* CHC(C)O(a) → CCO(a) + CH(a) on the rhodium (211) surface: RPBE//rev-vdW-DF2 activation barrier from the adsorbed reactant 1.11 eV
* formation of Mo((CH$_{3}$)$_{3}$CN)* and (CH$_{3}$)$_{3}$CN* from Mo((CH$_{3}$)$_{3}$CN)2* on the Mo(321) slab: RPBE//rev-vdW-DF2 activation barrier from the adsorbed reactant 0.55 eV